formula, symmetry, case, method, result, experiment
AgSO4, C2/c, -, DFT-HSE06, magnetization M 0.00 Bohr magnetons per atom, -
CoFe3O6, Cm, -, r²SCAN+U, largest site-resolved magnetic moment 3.90 μ_B; energy change from FM to the most stable non-FM ordering -271 meV per magnetic atom, -
orthorhombic AlNbB, Cmcm, -, DFT-r2SCAN, magnetization M 0.00 Bohr magnetons per atom, -
tetragonal Ag2TeI4, P4_2/mnm, -, DFT-r2SCAN, crystallographic density Dx 4.72 g cm⁻³; E_compound − E_competing phases 45 meV per atom; cohesive energy per atom 2.05 eV/atom, -
hexagonal Co2As, P-62m, -, DFT-r2SCAN, formation enthalpy -0.01 eV/atom, Co2As (phase not stated): formation enthalpy -39.7 kJ/mol (298.15 K)
tetragonal MgNd2Ge2, P4/mbm, -, DFT-PBE, volume per atom 24.6 Å^3/atom, -
hexagonal Ir3Os4Ta, P-6m2, -, DFT-r2SCAN, theoretical electronic band gap 0.00 eV, -
orthorhombic NiCs2O3, Cmcm, -, DFT-r2SCAN, formation enthalpy -1.16 eV/atom, -
hexagonal VMn2Se3, P6_3/mcm, -, DFT-r2SCAN, formation enthalpy -0.96 eV/atom, -
trigonal RuCoNaCl6, P312, -, r²SCANh, band gap calculated with the r2SCANh hybrid functional 1.63 eV; offset of the lowest direct bandgap above the fundamental bandgap with the r2SCANh hybrid functional 0.01 eV, -
Th3P4-type U3As4, I-43d, -, DFT-PBE, volume per atom 21.9 Å^3/atom, -
tetragonal Os2CaP2, I4/mmm, without spin polarization, r²SCAN+rVV10, formation enthalpy -0.73 eV/atom, -